| Compound | Space group | Case | Method | Remark | Result |
|---|---|---|---|---|---|
| PbO | P63mc, No. 186 | 2D sheet, 2 layers | TASK | doubtful | ionization potential 4.3 eV |
| Na2TlPS4 (100) surface | I-42m, No. 121 | 10.6 Å film | HSE06 | - | surface energy γ 0.3 J m-2 |
| Ta3V2C5 | - | (100) thin film, about 9 Å thick ({211} on the underlying cubic axes) | HSE06 | - | E_vac − EF 4.1 eV |
| CrSnO2 | P63/mmc, No. 194 | Bi incorporated on the Sn sublattice, 1 in 8 | PBEsol | - | substitution energy E_sub 0.7 eV |
| Sn4GeSe10 | C2/m, No. 12 | 2D sheet, 1 layer | rVV10 | - | electron affinity 5.7 eV |
| Ir7Rh3 | C2/m | (010) surface, 7.6 Å film | HSE03 | doubtful: it includes the strain energy of another functional's geometry | surface energy γ 3.2 J m-2 |
| HgZn2Se3 (010) surface | Cc, No. 9 | 12.3 Å film | r2SCAN | - | electron affinity 4.4 eV |
| Bi2OS2 | C2/m, No. 12 | 2D sheet, 1 layer | HSE06+D3 | - | cleavage energy 0.3 J m-2 |
| MoP2 | Cmc21, No. 36 | Rh incorporated on the Mo sublattice, 1 in 12 | r2SCAN | - | substitution energy E_sub 1.1 eV |
| α-GeSe | Pnma, No. 62 | O incorporated on the Se sublattice, 1 in 16 | LAK | doubtful: it includes the strain energy of another functional's geometry | substitution energy E_sub -1.5 eV |
| 4H-SiC | - | S incorporated on the C sublattice (site 1 of 2), 1 in 16 | r2SCAN | - | lattice parameter a 3.109 angstrom; c 10.22 angstrom; average distance from the dopant site to its 4 nearest neighbors 2.281 angstrom; ΔV_atom/V_atom 3.573 % |
| Ge2PtS2Te2 | - | neutral Pt vacancy in a sheet, 35-atom cell | r2SCAN+D3(BJ)-ATM | - | ionization potential 6.0 eV |